Compound; Symmetry; Theory; Lattice parameter a [Å]; Unit-cell parameter b [Å]; Cell length c [Å]; Density [g/cm³]; avg. NN distance rNN [Å]; ∠(a, c) of the conventional cell [deg]
Pb3Ge5Se2Te6; Cm; DFT (r2SCAN); 7.914; 4.278; 28.18; 6.650; 2.810; 92.93